Computed values

According to GGA-PBEsol, ordered Na₀.₅Li₁.₅ZrSe₃ in #5 has a theoretical bandgap of 0.91 eV.
At the LDA level, H₆In₂Ti in #12 shows a theoretical bandgap of 0.00 eV.
According to HSE06, H₂LiN in #8 has a theoretical bandgap of 4.00 eV.
At the r2SCAN50 level, Al2AsPSe6Te2 in P1 shows a theoretical bandgap of 3.06 eV.
According to HSE06, CoHf₂N in #63 (-2.4% uniaxial strain along [010], other dimensions held) has a theoretical bandgap of 0.00 eV.
According to CAM-B3LYP, zinc-blende Si₀.₅Ge₀.₅ in #216 has a theoretical bandgap of 3.76 eV. In experiments on Si0.5Ge0.5 (alloy, amorphous), the optical gap is 1.43 eV (film, hydrogenated a-Si,Ge:H, about 50 at.% Ge, magnetron sputtered, Tauc plot).
According to LDA, Ge₂LaPdSi in #107 (-1% biaxial strain in the (100) plane) has a theoretical bandgap of 0.00 eV.
At the GW (G₀W₀@PBE) level, ordered Sc₀.₇₅In₀.₂₅N in #139 (at 1.5 GPa) shows a theoretical bandgap of 1.65 eV.
According to LDA, base-centered orthorhombic (BCO) NiTi (-1% biaxial strain in the (001) plane) has a theoretical bandgap of 0.00 eV. As measured, unstrained NiTi (phase not stated) has a band gap of 0 eV (metallic, no gap).
At the DD-PBE0 level, CdCu₂HfSe₂Te₂ in #42 shows a theoretical bandgap of 1.38 eV.
At the GGA-PBEsol level, Cu₃SSbTe₃ in #160 shows a theoretical bandgap of 0.00 eV.
At the HSE06+D3(BJ) level, Bi₂SeTe₂ in #12 shows a theoretical bandgap of 0.40 eV. Measurements on Bi2SeTe2 (R-3m) find a band gap of 0.3 eV (n-type).